## Si-I, pair made of Au at a substitutional site and N at a substitutional site, charge 0, spin 1, about C3v symmetry, nucleus: Si with 4 Si at 2.34 to 2.36 Å, 3.82 Å from the atom with the most spin, mean of 3 alike
r2SCAN on HSE06 geometries results
remark: the ground state is unsure; the isotropic part lacks core polarization
isotropic ²⁹Si hyperfine parameter A_iso: 2.53 MHz
²⁹Si anisotropic hyperfine parameter b (with A∥ = a + 2b): 0.42 MHz

## a-In-Ga-O (cation ratio In:Ga = 1:5), In atom (neighbours O at 2.10, 2.11, 2.17, 2.18, 2.23 and 2.64 Å; nearest metal In at 3.24 Å; 3.74 Å from the defect) at an O vacancy holding one H (charge 0; as H on metal; the missing O was bonded to 1 In and 2 Ga; nearest metals Ga at 1.8 Å, Ga at 2.0 Å, In at 2.1 Å, Ga at 3.6 Å and Ga at 3.6 Å)
DFT (r2SCAN) results
remark: a learned potential made the glass; it may ionize in a larger cell; this form is never the stable one in HSE06
local s spin magnetization inside the PAW sphere: 0.004 electrons
p-projected spin density integrated over the atomic PAW sphere: 0.002 electrons
d-orbital spin population in the atom's PAW sphere: 0.000 electrons

## sphalerite-structure Al0.83Sc0.17N:Ga (8.33 at.% of cations), stress-free, one quasi-random Al36Sc8Ga4N48 cell
DFT (r2SCAN) results
cell length a: 4.464 Å

## exit-channel complex of the gas-phase RhCl(CO)2 + Si2H6 → Rh(SiH3)(CO)2 + SiH3Cl silylation, singlet
r2SCAN-D4//ωB97X-D3(BJ) results
remark: not checked against measurements
relative enthalpy ΔH at 298 K (isolated reactants taken as zero): -139.3 kJ mol⁻¹

## isolated Rh adatom at an Ag-alloyed B-type step edge on Rh(111) (Ag in alternate edge sites)
transition-state theory on r2SCAN+rVV10 with PBEsol's prefactor results
remark: this method missed its lab check on barriers; the adatom is metastable, as it's lower once it enters or rearranges the surface; the slab's magnetism may be an artefact; the added element's arrangement is assumed; the prefactor is assumed, and may be tenfold off
per-path rate constant for interlayer exchange down the step at 25 °C: 4.2e+08 s⁻¹
per-path rate constant for interlayer exchange down the step at 100 °C: 2.3e+09 s⁻¹
per-path rate constant for interlayer exchange down the step at 250 °C: 1.6e+10 s⁻¹
per-path rate constant for interlayer exchange down the step at 400 °C: 4.8e+10 s⁻¹

## dipolar dissociation (DD) channel e⁻ + Si(CF3)F2 → F⁻ + [Si(CF3)F]⁺ + e⁻ (gas phase)
ωB97M-V//ωB97X-D3(BJ) results
remark: not checked against measurements
0 K thermochemical threshold energy: 11.19 eV

## gas-phase protolysis Pt(MeCp)(CH3)3 + N2H4 → Pt(NH2NH)(MeCp)(CH3)2 + CH4
transition-state theory with Eckart tunneling on PW6B95-D3(BJ)//ωB97X-D3(BJ) results
remark: the same calculation in ωB97M-V missed its lab check on rates
log₁₀[k∞(100 °C)/(cm³ molec⁻¹ s⁻¹)]: -40.3
log₁₀[k∞(200 °C)/(cm³ molec⁻¹ s⁻¹)]: -35.2
log₁₀[k∞(300 °C)/(cm³ molec⁻¹ s⁻¹)]: -31.8
log₁₀[k∞(400 °C)/(cm³ molec⁻¹ s⁻¹)]: -29.2

## pristine monoclinic HfO2(-111), etch step NF3(g) → F (on 1 Hf) + NF2 (on 1 Hf) (NF3 breaking its N-F bond), 1.31 nm² cell
r2SCAN+rVV10 results
transition-state Bader charge of the reacting Hf atom: 2.73 e
transition-state Bader charge of the reacting O atom: -1.33 e
transition-state Bader charge of the reacting N atom: 0.78 e
transition-state Bader charge of the reacting F atom: -0.53 e

## single Au atom on freestanding h-BN monolayer with a 21.8° tilt grain boundary of pentagon-heptagon (5-7) pairs containing N-N bonds, where it lands from above, in a periodic sheet of 96 atoms
r2SCAN+rVV10 results
remark: the cell has a second, opposite boundary
highest occupied eigenvalue aligned to the electrostatic vacuum potential on the atom's side: -5.27 eV
energy of the lowest unoccupied state referenced to the atom-side vacuum level: -3.84 eV

## the reaction Al(CH3)3F* → Al(CH3)3* + F* on Al-terminated RuAl(100) precovered with 16.7 F per nm², 1.07 nm² cell
r2SCAN+rVV10//rev-vdW-DF2 results
remark: the same calculation in rev-vdW-DF2 missed its lab check on clean surfaces' barriers; the surface itself rearranges; an adsorbed state may be short-lived; the barrier may be far too high, as the path may not begin at the reactant's lowest pose; the saddle has no imaginary mode on a rigid slab; the layer rearranges into a higher form than its reference, and a lower one may exist; the search may have missed a lower arrangement of the layer
Ea from the adsorbed reactant: 0.67 eV
Ea of the reverse step, with the products adsorbed apart as the reference: 0.68 eV

## gas-phase dissociative electron attachment e⁻ + tBuCHO → (CH3)2CCHO⁻ + CH3, parent molecule: 2,2-dimethylpropanal
ωB97M-V//ωB97X-D3(BJ) results
remark: not checked against measurements
0 K thermochemical threshold energy: 1.78 eV

## O vacancy near the interface of HfO2/SiO2 on the Si(001) substrate, 1.1 Å into the amorphous HfO2 from interface 2, the first interface of SiO2 with HfO2, at a site bonded to 3 Hf, Fermi level at the VBM of Si, against O2 molecules
DFT (r2SCAN) results
remark: one site in one model; not checked against measurements
formation energy of the defect with charge q = +1: 6.25 eV
formation energy of the defect with charge q = 0: 6.95 eV

## intermetallic NiAl (space group Pm-3m), C bound to the Ni vacancy
r2SCAN+rVV10 on rescaled r2SCAN geometries results
remark: not checked against measurements
common logarithm of the vacancy content per matrix atom that puts half of the C in C–vacancy complexes at 100 °C: -7.2
common logarithm of the vacancy content per matrix atom that puts half of the C in C–vacancy complexes at 400 °C: -4.2
common logarithm of the vacancy content per matrix atom that puts half of the C in C–vacancy complexes at 800 °C: -2.8

## O-site F dopant in amorphous InGaZnO (In/Ga/Zn = 1/3/2), at an O site originally bonded to Ga at 1.85 Å, In at 2.09 Å, In at 2.09 Å
HSE06 (relaxed in HSE06) results
remark: a learned potential made the glass; not checked against measurements; one site in one model
reaction energy for filling the oxygen vacancy with ½F2 (charge state 0 → +1, Fermi level at the CBM, negative if favorable): -3.85 eV
reaction energy for filling the oxygen vacancy with ½F2 (charge state +2 → +1, Fermi level at the CBM, negative if favorable): -4.10 eV

## Ta/N co-doped Hf0.5Zr0.5O2 (antipolar o-phase, Pbca, 6.25% Ta on cation sites, 3.12% N on anion sites), stress-free, one quasi-random Hf15Zr15Ta2O62N2 cell
r2SCAN+rVV10 results
N effective coordination number: 3.8
average bond length of N: 2.111 Å
O effective coordination number: 3.4
average bond length of O: 2.136 Å

## gas-phase reaction W(OtBu)6 + NH3 → W(NH2)(OtBu)5 + tBuOH
PBE0-D3(BJ) results
remark: not checked against measurements; the barrier from the reactants' complex may be much higher
apparent enthalpy barrier of the single step at 298 K, relative to infinitely separated reactants: 187.7 kJ mol⁻¹
activation entropy ΔS‡ at 298 K and 1 bar, elementary step, referenced to the isolated reactants: -194 J/(mol K)

## a vacancy of Li at the 180° domain wall on (11-20) in R3c LiNbO3, the Y wall, charge -1, defect at (0.25, 0.25, 0.25) of the non-polar parent's rhombohedral cell, one defect per 82 Å² of wall
PBEsol on r2SCAN+rVV10 geometries results
remark: not checked against measurements; uncorrected for its images' field, which can attract the wall
defect–domain-wall binding energy (positive = attractive): 0.091 eV
energy difference between the two domains (absolute value): 0.004 eV

## NHNH adsorbed on Ru(10-15)
r2SCAN+rVV10//rev-vdW-DF2 results
remark: the same calculation in rev-vdW-DF2 missed its lab check
adsorption energy ΔE_ads (exothermic negative): -3.49 eV
formation energy w.r.t. NH3(g) + H2(g): 0.09 eV

## a-InGaZnO (In:Ga:Zn = 5:1:6), O atom (bonded to 3 In and 1 Zn; 3.71 Å from the defect) at an O vacancy (charge +2; the missing O was bonded to 3 In; nearest metals In at 2.3 Å, In at 2.5 Å, In at 3.0 Å, In at 3.2 Å and In at 3.3 Å)
LAK on r2SCAN geometries results
remark: such values missed their lab check; a learned potential made the glass; includes a lasting rearrangement of the glass
nuclear quadrupole coupling constant C_Q of ¹⁷O: -1.22 MHz

## initially bare Mo(100), after adsorbing 20.2 F per nm², reaction 1/2 F2(g) → F(surface), 0.79 nm² cell
rev-vdW-DF2//r2SCAN+rVV10 results
remark: r2SCAN+rVV10 missed its lab check; a rebuilt layer, which a real surface needn't reach; r2SCAN+rVV10's magnetism here may be an artefact
mean reaction energy between zero coverage and this coverage: -3.68 eV
coverage-averaged reaction energy, 15.2 nm⁻² → this coverage: -2.85 eV

## BN (space group F-43m), slip by 1/2[1-10] on (111), in the shuffle set, with 2×10²⁰ free holes per cm³
LDA on r2SCAN geometries results
remark: not checked against measurements
γus (normal relaxation only): 7315 mJ/m²

## yttrium rhodium silicide YRh2Si2 (space group I4/mmm), (110) top surface, current along [1-10], single crystal with fully diffuse surfaces
r2SCAN + a Boltzmann size-effect model results
remark: not checked against measurements; its bulk resistivity comes from a calculation that missed its lab check
thin-film resistivity at 295 K and 5 nm thickness: 41.2 uOhm cm
thin-film resistivity at 295 K and 10 nm thickness: 33.6 uOhm cm
thin-film resistivity at 295 K and 20 nm thickness: 29.4 uOhm cm

## aniline adsorbed on α-quartz SiO2(0001) with 9.7 geminal silanols per nm², coverage 0.70 per nm², intact
RPA+rSE@PBEsol//r2SCAN+rVV10 results
remark: the same calculation in CCSD(T)-corrected RPA+rSE missed its lab check
adsorbate binding energy Eb (more negative = stronger binding): -0.60 eV

## gas-phase dissociation PtMe → Pt + CH3
B2GP-PLYP-D3(BJ)//ωB97X-D3(BJ) results
remark: not checked against measurements; a ground state's spin is unsure
D_0: 2.98 eV